[PBEsol (partly with r²SCAN force constants) + T-matrix and Boltzmann transport] 4H-SiC (space group P63mc), Te on C's site, 4H polytype, quasi-cubic (k) C site, neutral, averaged over directions (remark: the same calculation in r2SCAN missed its lab check; rough, as it's largely extrapolated to long waves; from a small supercell, whose images affect the defect strongly): lattice thermal conductivity at 300 K (1e21 defects/cm³) = 38.5 W/(m K)
[RPBE//rev-vdW-DF2] CH3C(CH3)N* → CH3C(CH2)N* + H* on Ni(111): activation barrier from the adsorbed reactant = 1.07 eV
[HSE06+rVV10 on r²SCAN+rVV10 geometries] one Al atom on a free-standing trigonal-prismatic (1H) MoTe2 monolayer lacking one Te atom in the upper face and the Te atom directly beneath it (remark: the same calculation in r2SCAN+rVV10 missed its lab check; may not be converged): energy relative to the free atom (at the transition state for passing through) = -3.06 eV, energy relative to an adatom on the pristine sheet (at the transition state for passing through) = -1.31 eV
[HSE06] diamond cubic elemental silicon (space group Fd-3m), substitutional Re dopant, charge 0, spin 1/2, about D2d symmetry, nucleus: Si with 4 Si at 2.35 to 2.36 Å, 3.86 Å from the atom with the most spin, mean of 8 alike (remark: a mean over unlike nuclei or directions; the isotropic part lacks core polarization): isotropic ²⁹Si hyperfine coupling a = -16.4 MHz, axial ²⁹Si hyperfine coupling b (A∥ = a + 2b) = -1.85 MHz
[ωB97M-V without VV10//ωB97X-D3(BJ)] gaseous WF5(NHtBu), name: (tert-butylamido)pentafluorotungsten: dipole moment = 5.28 D
[LAK + Boltzmann transport with a constant mean free path] tricopper phosphide (Cu3P) (space group P-3m1), r2SCAN structure (remark: not checked against measurements; the lattice has imaginary phonons at 295 K in one or more functionals): transverse orbital magnetoresistance Δρ/ρ (averaged over three axes, with field times mean free path at 100 T nm) = 0.97 %, transverse orbital magnetoresistance Δρ/ρ (averaged over three axes, with field times mean free path at 1000 T nm) = 32 %, longitudinal orbital magnetoresistance Δρ/ρ (averaged over three axes, with field times mean free path at 100 T nm) = 0.40 %, longitudinal orbital magnetoresistance Δρ/ρ (averaged over three axes, with field times mean free path at 1000 T nm) = 13 %
[r²SCAN+rVV10] amorphous Si3N4 with 4.3 NH2 and 4.3 NH per nm², etch step (*N)3SiF + HF(g) + NH3(g) → (*N)2SiF2 + *NH + NH3(g) (HF breaking the Si-N back bond, with NH3 as the proton's relay), at the Si that starts bonded to F at 1.61, N at 1.74, N at 1.74 and N at 1.75 Å, whose 1.74 Å bond breaks, 1.16 nm² cell (remark: one patch of a glass that a learned potential made; one site of one small amorphous model; the surface is metastable, as it has a lower form): zero-point correction to the activation barrier (from the adsorbed state) = 0.01 eV, zero-point correction to the transition-state energy (relative to the separated reactants) = 0.16 eV, zero-point correction to the co-adsorption energy of both molecules before reaction = 0.15 eV
[r²SCAN with semicore states] a-InGaZnO4 model prepared by cooling at 270 K/ps, O atom (bonded to 3 In at 2.11 to 2.13 Å), defect-free, quenched sample 5 (remark: such values missed their lab check; a learned potential made the glass): quadrupole coupling C_Q of ¹⁷O = 5.69 MHz